DFT results

## Sn2HfSe6 (space group P-3m1, No. 164)
r²SCAN+D3(BJ)-ATM results
calculated maximum gap around the Fermi energy: 0.777 eV
calculated E_gap (HOMO-LUMO): 0.777 eV

## CuIr2O6 (space group P42/mnm, No. 136)
GGA-PBEsol results
stiffness matrix element C33: 471.8 GPa
stiffness matrix element C44: 90.35 GPa
ν (Hill average): 0.371

## NiPdCo2 (space group I-4m2, No. 119)
GGA-PBEsol results
V/N: 12 Å^3/atom

## (11-20)-oriented AlScN2 surface (space group P3m1, No. 156), 6.6 Å thick film
HSE12 results
calculated direct band gap: 3.674 eV

## Au3Ba6As2P (space group Immm, No. 71)
AM05 results
remark: doubtful: it includes the strain energy of another functional's geometry
ΔE_f: -1.0 eV atom⁻¹

## Pt5Cr, (010)-oriented film, t ≈ 12 Å, outermost Pt atoms replaced with Au
GGA-PBEsol results
mean nearest-neighbour (NN) spacing: 2.702 Å
thickness between the outermost atoms: 9.908 Å
substituent–host nearest-neighbor distance in the film: 2.785 Å

## CaBi2S4 (space group R-3m)
rVV10 results
V/N: 26 Å^3/atom

## MgBaF4 (space group Cmc21, No. 36)
GGA-PBEsol results
ΔE_f: -3.7 eV atom⁻¹